Simulation summary

ωB97M-V/SMD//B3LYP-D4 gives the oxidative reaction of CH3C(O)OOH with the Ge–Ge linkage of Ge(GeH₃)₂(OH)–GeH₃ (a molecular model of germanium) in aqueous medium (etchant conc. 1 M, single-step oxidation, 3 added explicit H₂O) (remark: this method missed its lab check) an electronic energy of the transition state relative to the separated reactants (2 Ge-O bonds form, Ge-Ge breaks, O-O breaks and H transfer) of 60.6 kJ/mol.
transition-state theory on HSE06-D3(BJ)//r²SCAN+rVV10 with a ωB97M-V cluster correction predicts that the etch step (*N)2(*NH)Ge(NH2) + HCl(g) → (*N)2(*NH)GeCl + NH3(g) (HCl replacing NH2; Ge in place of the reacting Si atom) on NH₂/NH-terminated β-Si₃N₄(0001) (6.0 NH₂/nm², 6.0 NH/nm²) (lateral cell size: 1.50 nm²) (remark: r2SCAN+rVV10 missed its lab check on barriers; a higher saddle may lie on the way; the saddle covers only a later part of the step) has a log10 of the rate of crossing the barrier in s⁻¹ (from the gas at 1 Torr, per free site, 250 °C) of -2.2 and a log10 of the rate of crossing the barrier in s⁻¹ (from the gas at 1 Torr, per free site, 600 °C) of -0.3.